DFT results

We ran r2SCAN+rVV10 on the reaction Si-CH3 + HF → Si-F + CH4 of one molecule with one Si-CH3 bond in Si30C10O55H30 supercell representing OSG (SiCOH) with 1 terminal methyl per 3 Si (attack at the Si of one SiO3C1 unit, 1.83 Å bond taken as typical, leaving C attached to 3 H and 1 Si at 110°, 110° and 112° to this bond) (remark: barely checked against measurements; the glass is a bond-switching model; probably about 0.2 eV too low, to judge by coupled cluster on molecules) and found that its energy of the activated complex relative to the free gas and the bare glass is 1.37 eV and its barrier to reaction from the molecule's energetically most favourable state beside the bond is 1.83 eV.
When (Sc + V)-doped rutile TiO2 (8-f.u. cell, Ti sites substituted with 1 Sc and 1 V) (lowest-energy configuration found, zero stress, space group P1) is calculated with r2SCAN+rVV10 (remark: not checked against measurements), the average Ti–ligand bond length is 1.940 Å, the shortest Ti bond length is 1.820 Å, the CN_eff(Ti) is 5.5, the Δr_max(Ti) from the ideal site is 0.19 Å, the average V–ligand bond length is 1.790 Å and the shortest V bond length is 1.720 Å.
When gaseous SnCl2(SMe2) (name: dichloro(dimethyl sulfide)tin) is calculated with ωB97M-V//ωB97X-D3(BJ) (remark: not checked against measurements), the vertical ionization potential is 8.89 eV, the adiabatic ionization potential is 8.48 eV, the adiabatic electron affinity (optimised anion fragmented but still loosely held together) is 1.10 eV and the anion vertical detachment energy (anion consists of loosely bound fragments) is 2.02 eV.
When the elementary step Mo(NH)F5* → Mo(NH)F4* + F* on β-Mo2N(001) (Mo/N termination) is calculated with RPBE//rev-vdW-DF2 (remark: this method puts whole depositions too far uphill), the reaction energy E_rxn, non-interacting separate adsorbates is -2.09 eV.